Calculated properties

| crystal | space group | system | theory | γ_surf [J m⁻²] |
|---|---|---|---|---|
| VTe2 | C2/m | (001) surface | r2SCAN+rVV10 | 0.2 |
| monoclinic Ba₈Mn₈O₂₁ | C2 | (001) face | DFT-r2SCAN | 1.1 |